Calculations on Sr3Te2Se (P-3m1) (temperature: 300 K) with r2SCAN+rVV10 yield an a-axis lattice thermal conductivity of 6.3 W/m·K, a phonon thermal conductivity along b of 6.3 W/m·K and a c-axis phonon thermal conductivity kph of 7.2 W/m·K.

With r2SCAN meta-GGA, we obtain for Cu4NiSi2S7 (P1) (at 600 K) a lattice heat conductivity of 2.4 W/m·K, a lattice contribution to thermal conductivity in the isotopically pure limit of 2.4 W/m·K, a lattice thermal conductivity of a polycrystal with 100 nm grains of 1.4 W/m·K, a phonon thermal diffusivity of 1.1 mm²/s, a volumetric heat capacity at constant volume of 2.30 MJ/(m³ K) and a heat-capacity-weighted anharmonic phonon linewidth as a percentage of frequency of 6.0.

With r2SCAN+rVV10, we obtain for CsLuS2 (R-3m) (temperature: 600 K) a lattice heat conductivity of 1.9 W/m·K, a lattice contribution to thermal conductivity in the isotopically pure limit of 1.9 W/m·K, a lattice thermal conductivity of a polycrystal with 100 nm grains of 1.5 W/m·K, a phonon thermal diffusivity of 1.3 mm²/s, a volumetric heat capacity at constant volume of 1.50 MJ/(m³ K) and a heat-capacity-weighted anharmonic phonon linewidth as a percentage of frequency of 3.9.

Calculations on CoSi(BO3)2 (R-3) (temperature: 600 K) with r2SCAN+U yield an a-axis lattice thermal conductivity of 11 W/m·K, a phonon thermal conductivity along b of 11 W/m·K and a c-axis phonon thermal conductivity kph of 7.3 W/m·K.

Calculations on ZnMnAlS4 (Imma) (temperature: 300 K) with r2SCAN meta-GGA (remark: metallic, and in good metals electrons carry most of the heat; the lattice part leaves out scattering by electrons, so may be too high) yield a lattice heat conductivity of 7.7 W/m·K, a lattice contribution to thermal conductivity in the isotopically pure limit of 7.7 W/m·K, a lattice thermal conductivity of a polycrystal with 100 nm grains of 4.3 W/m·K, a phonon thermal diffusivity of 3.8 mm²/s, a volumetric heat capacity at constant volume of 2.03 MJ/(m³ K) and a heat-capacity-weighted anharmonic phonon linewidth as a percentage of frequency of 1.9.

Calculations on SrCa2Sb2 (P-3m1) (temperature: 600 K) with r2SCAN+rVV10 yield a lattice heat conductivity of 1.5 W/m·K, a lattice contribution to thermal conductivity in the isotopically pure limit of 1.5 W/m·K, a lattice thermal conductivity of a polycrystal with 100 nm grains of 1.2 W/m·K, a phonon thermal diffusivity of 1.3 mm²/s, a volumetric heat capacity at constant volume of 1.14 MJ/(m³ K) and a heat-capacity-weighted anharmonic phonon linewidth as a percentage of frequency of 3.4.

With r2SCAN+U, we obtain for Ni3Mo2O8(TeO3) (C2/m) (temperature: 600 K) an a-axis lattice thermal conductivity of 2.8 W/m·K, a phonon thermal conductivity along b of 2.6 W/m·K and a c-axis phonon thermal conductivity kph of 2.1 W/m·K.

Calculations on tantalum oxynitride (C2/m) (temperature: 600 K) with r2SCAN meta-GGA yield an a-axis lattice thermal conductivity of 3.6 W/m·K, a phonon thermal conductivity along b of 6.0 W/m·K and a c-axis phonon thermal conductivity kph of 3.5 W/m·K.

Calculations on Sr2Hf3O8 (C2/m) (at 300 K) with r2SCAN meta-GGA yield a lattice heat conductivity of 7.0 W/m·K, a lattice contribution to thermal conductivity in the isotopically pure limit of 7.0 W/m·K, a lattice thermal conductivity of a polycrystal with 100 nm grains of 3.9 W/m·K, a phonon thermal diffusivity of 3.2 mm²/s, a volumetric heat capacity at constant volume of 2.17 MJ/(m³ K) and a heat-capacity-weighted anharmonic phonon linewidth as a percentage of frequency of 1.9.

Calculations on KGd2CuSe4 (Cmcm) (at 300 K) with r2SCAN+rVV10 yield an a-axis lattice thermal conductivity of 3.0 W/m·K, a phonon thermal conductivity along b of 1.6 W/m·K and a c-axis phonon thermal conductivity kph of 1.6 W/m·K.

Calculations on SrMnPtO6 (P312) (temperature: 600 K) with r2SCAN meta-GGA yield a lattice heat conductivity of 3.0 W/m·K, a lattice contribution to thermal conductivity in the isotopically pure limit of 3.0 W/m·K, a lattice thermal conductivity of a polycrystal with 100 nm grains of 2.5 W/m·K, a phonon thermal diffusivity of 1.0 mm²/s, a volumetric heat capacity at constant volume of 2.88 MJ/(m³ K) and a heat-capacity-weighted anharmonic phonon linewidth as a percentage of frequency of 3.1.

Calculations on La2AlCrO6 (C2/m) (temperature: 600 K) with r2SCAN+U yield an a-axis lattice thermal conductivity of 2.7 W/m·K, a phonon thermal conductivity along b of 3.2 W/m·K and a c-axis phonon thermal conductivity kph of 3.3 W/m·K.

Calculations on Sr7Os4O19 (C2/m) (temperature: 300 K) with r2SCAN meta-GGA yield an a-axis lattice thermal conductivity of 1.4 W/m·K, a phonon thermal conductivity along b of 2.2 W/m·K and a c-axis phonon thermal conductivity kph of 1.8 W/m·K.

With r2SCAN+U, we obtain for ScAlCr2O6 (R3) (temperature: 600 K) a lattice heat conductivity of 9.1 W/m·K, a lattice contribution to thermal conductivity in the isotopically pure limit of 9.1 W/m·K, a lattice thermal conductivity of a polycrystal with 100 nm grains of 6.5 W/m·K, a phonon thermal diffusivity of 2.4 mm²/s, a volumetric heat capacity at constant volume of 3.81 MJ/(m³ K) and a heat-capacity-weighted anharmonic phonon linewidth as a percentage of frequency of 2.0.

Calculations on MnNb2S6 (C2/m) (temperature: 600 K) with r2SCAN+rVV10 yield an a-axis lattice thermal conductivity of 1.5 W/m·K, a phonon thermal conductivity along b of 14 W/m·K and a c-axis phonon thermal conductivity kph of 6.2 W/m·K.

With r2SCAN meta-GGA, we obtain for NaLi3GeO4 (I4_1/a) (temperature: 300 K) a lattice heat conductivity of 1.9 W/m·K, a lattice contribution to thermal conductivity in the isotopically pure limit of 1.9 W/m·K, a lattice thermal conductivity of a polycrystal with 100 nm grains of 1.7 W/m·K, a phonon thermal diffusivity of 0.67 mm²/s, a volumetric heat capacity at constant volume of 2.86 MJ/(m³ K) and a heat-capacity-weighted anharmonic phonon linewidth as a percentage of frequency of 4.5.